Ge substituting for Sb in AuSb2 (Pa-3) (1 in 16) was studied in DFT (PBEsol) (remark: doubtful: it includes the strain energy of another functional's geometry), where its substitution energy E_sub equals 0.2 eV.